* YMgNi (P-62m): r2SCAN meta-GGA interband ε2 (3 eV) 9.8, interband ε2 (5 eV) 3.2
* V3C2P (P63/mmc): r2SCAN meta-GGA interband ε2 (3 eV) 16, interband ε2 (5 eV) 14
* CdBiSb (C2): r²SCAN+rVV10 interband ε2 (3 eV) 17, interband ε2 (5 eV) 3.8
* PdAs (Pnma): r2SCAN meta-GGA interband ε2 (0.5 eV) 91, interband ε2 (0.75 eV) 71, interband ε2 (1 eV) 39, interband ε2 (1.25 eV) 31, interband ε2 (1.5 eV) 22, interband ε2 (2 eV) 16